Computed values

Within PBE, HfTaNbC3 (P3m1) (-2% uniaxial strain along [0001]) is found to have a DOS near EF (about ±0.2 eV) of 0.268 states/eV per atom, a strain energy of 6.916 meV atom⁻¹ and a uniaxial stress (tension positive) of -9.084 GPa.